[HSE06 ΔSCF on r2SCAN geometries] amorphous In-Ga-Zn oxide (In:Ga:Zn = 4:2:3), O atom (neighbours In at 2.10 Å (which has 6 O), In at 2.15 Å (5 O), In at 2.27 Å (6 O), In at 2.28 Å (5 O); 2.4 Å from the defect) at interstitial H (charge -1; as H on metal; nearest metals In at 1.8 Å, In at 2.0 Å, Ga at 2.1 Å, In at 2.6 Å and In at 3.5 Å) (remark: not checked against measurements; a learned potential made the glass; usually not the lowest form at this charge; without the cell's charged background, about 0.2 eV higher per unit of positive charge): core-level O 1s binding-energy shift (relative to its element's mean in the defect-free film) = -0.52 eV
[LAK ΔSCF on r2SCAN geometries] low-density amorphous InGaZnO₄ (5.53 g/cm³), O atom (of those within 4 Å) whose 1s level changes most at an O vacancy holding one H (charge +1) (remark: not checked against measurements; a learned potential made the glass; without the cell's charged background, about 0.2 eV higher per unit of positive charge; some sites aren't minima in HSE06; some sites include a lasting rearrangement of the glass): core-level O 1s binding-energy shift (relative to its element's mean in the defect-free film, mean over 24 sites) = 0.17 eV, core-level O 1s binding-energy shift (relative to its element's mean in the defect-free film, lowest of 24 sites) = -0.82 eV, core-level O 1s binding-energy shift (relative to its element's mean in the defect-free film, highest of 24 sites) = 1.42 eV, core-level O 1s binding-energy shift (relative to its element's mean in the defect-free film, mean over the 4 sites where it's bonded to 3 In and 1 Zn) = -0.05 eV, core-level O 1s binding-energy shift (relative to its element's mean in the defect-free film, mean over the 5 sites where it's bonded to 1 In, 1 Ga and 1 Zn) = -0.03 eV
[LAK ΔSCF on r2SCAN geometries] TiN(001)/m-HfO₂(010)/TiN(001) stack with 3.7 extra O atoms per nm², O atom (bonded to 2 Ti at 1.80 to 2.65 Å and 1 Hf at 1.96 Å; bonded to the added Ti; 1.8 Å into the monoclinic HfO2(010) from the electrode's outer plane) at Ti on Hf's site (3.2 Å into the monoclinic HfO2(010) from the electrode's outer plane) in a stack (remark: atoms' shifts narrowly missed their lab check; one small model of the interface): core-level O 1s binding-energy shift (relative to the same atom without the defect) = -0.57 eV
[r2SCAN ΔSCF] gallium zinc oxide (amorphous, 2 Ga per 1 Zn), O atom (neighbours Ga at 1.90 Å (which has 4 O), Ga at 1.92 Å (4 O), Zn at 2.02 Å (4 O), Zn at 2.23 Å (5 O); 2.69 Å from the defect) at an O vacancy holding one H (charge +1; as H on metal; the missing O was bonded to 2 Ga and 1 Zn; nearest metals Ga at 1.8 Å, Zn at 2.2 Å, Ga at 2.8 Å, Ga at 3.1 Å and Ga at 3.3 Å) (remark: not checked against measurements; a learned potential made the glass; without the cell's charged background, about 0.2 eV higher per unit of positive charge): core-level O 1s binding-energy shift (relative to its element's mean in the defect-free film) = 0.75 eV
[HSE06 ΔSCF on r2SCAN geometries] amorphous In-Ga oxide (In:Ga = 3:1), hydroxyl's O at interstitial H (charge +1) (remark: a learned potential made the glass; without the cell's charged background, about 0.2 eV higher per unit of positive charge; some sites aren't minima in HSE06; some sites include a lasting rearrangement of the glass): core-level O 1s binding-energy shift (relative to its element's mean in the defect-free film, mean over 16 sites) = 1.59 eV, core-level O 1s binding-energy shift (relative to its element's mean in the defect-free film, lowest of 16 sites) = 1.03 eV, core-level O 1s binding-energy shift (relative to its element's mean in the defect-free film, highest of 16 sites) = 2.22 eV, core-level O 1s binding-energy shift (relative to its element's mean in the defect-free film, mean over the 4 sites where it's bonded to 2 In and 1 Ga) = 1.63 eV, core-level O 1s binding-energy shift (relative to its element's mean in the defect-free film, mean over the 9 sites where it's bonded to 3 In) = 1.52 eV
[r2SCAN ΔSCF] amorphous In-Ga-Zn oxide (In:Ga:Zn = 1:2:1), O atom (neighbours Ga at 1.82 Å (which has 4 O), Ga at 2.02 Å (4 O), In at 2.12 Å (5 O); 2.57 Å from the defect) at interstitial H (charge -1; as H on metal; nearest metals Ga at 1.6 Å, Ga at 2.4 Å, Ga at 2.7 Å, Ga at 2.8 Å and Zn at 3.4 Å) (remark: not checked against measurements; a learned potential made the glass; usually not the lowest form at this charge; without the cell's charged background, about 0.2 eV higher per unit of positive charge): core-level O 1s binding-energy shift (relative to its element's mean in the defect-free film) = -0.15 eV
[r2SCAN ΔSCF on r2SCAN+rVV10 geometries] surface of dried amorphous SiO₂, with exposed Si atoms under strain and 1.4 free OH per square nanometre, O atom (bonded to H and O; donating an H bond to O) of intact adsorbed H2O2, areal coverage of 0.69 per square nanometer (remark: not checked against measurements; one small patch, and a learned potential made the glass; the surface is metastable, as it has a lower form; less sure, as electrons probably drifted into a level that the hole pulls down): core-level O 1s binding-energy shift (relative to O bonded to H and O in gaseous H2O2) = -0.76 eV, final-state (screening) part of the O 1s shift (relative to O bonded to H and O in gaseous H2O2) = -1.84 eV
[HSE06 ΔSCF] Al₂O₃ layer on the (0001) surface of GaN, O atom (bonded to 3 Al at 1.68 to 1.98 Å; 2.6 Å from the defect's centre; 2.9 Å into the amorphous Al2O3 from the interface at the Ga face (0001) of GaN) at an O vacancy (charge +2; 4.8 Å into the amorphous Al2O3 from the interface at the Ga face (0001) of GaN) in a stack (remark: atoms' shifts narrowly missed their lab check; one small model of the interface; the glass has partly ordered; includes a wider rearrangement of the stack; not converged with the cell's size): core-level O 1s binding-energy shift (relative to the mean line inside the amorphous Al2O3 without the defect) = 0.68 eV
[r2SCAN ΔSCF] ordered Hf₀.₅Zr₀.₅O₂ in #7, F–vacancy defect pair (F(O)–V(O)), polar orthorhombic phase, Hf and Zr in alternate (001) planes, charge +1, on the O site with 2 Hf at 2.12 to 2.24 Å and 2 Zr at 2.15 to 2.26 Å and the O site with 2 Hf at 2.04 to 2.13 Å and 1 Zr at 2.17 Å, atom: O with 2 Hf at 2.11 to 2.15 Å and 2 Zr at 2.18 to 2.23 Å, 2.7 Å from the defect (remark: such values missed their lab check): core-level O 1s binding-energy shift (relative to the same site in the perfect crystal) = 0.35 eV, core-level O 1s binding-energy shift (relative to the mean over O's sites in the perfect crystal) = 0.57 eV, initial-state part of the O 1s shift (relative to the same site in the perfect crystal) = 0.40 eV, final-state (screening) part of the O 1s shift (relative to the same site in the perfect crystal) = -0.05 eV
[HSE06 ΔSCF on r2SCAN geometries] a-In–Ga–Zn–O with cation ratio In:Ga:Zn = 1:1:2, O atom (neighbours Ga at 1.84 Å (which has 4 O), Ga at 1.87 Å (5 O), Zn at 2.02 Å (4 O)), sample 4, generated by quenching, no defect introduced (remark: not checked against measurements; a learned potential made the glass): core-level O 1s binding-energy shift (relative to its element's mean in the defect-free film) = 0.01 eV
[r2SCAN ΔSCF on HSE06+D3(BJ) geometries] amorphous HfO₂ on single-layer WSe₂, O atom (bonded to 3 Hf at 2.06 to 2.14 Å; 6.4 Å into the amorphous HfO2 from the interface) in a stack (remark: atoms' shifts narrowly missed their lab check; one small model of the interface): core-level O 1s binding-energy shift (relative to the mean line inside the amorphous HfO2) = 0.33 eV
[r2SCAN ΔSCF] monoclinic hafnium(IV) oxide in #14, Si–O defect pair (Si(Hf)–Oᵢ), charge 0, on the O site with 4 Hf at 2.14 to 2.25 Å, atom: O with 3 Hf at 2.03 to 2.07 Å and 1 O at 2.28 Å, 2.3 Å from the defect (remark: such values missed their lab check): core-level O 1s binding-energy shift (relative to the same site in the perfect crystal) = -0.77 eV, core-level O 1s binding-energy shift (relative to the mean over O's sites in the perfect crystal) = -0.52 eV, initial-state part of the O 1s shift (relative to the same site in the perfect crystal) = -0.77 eV, final-state (screening) part of the O 1s shift (relative to the same site in the perfect crystal) = 0.00 eV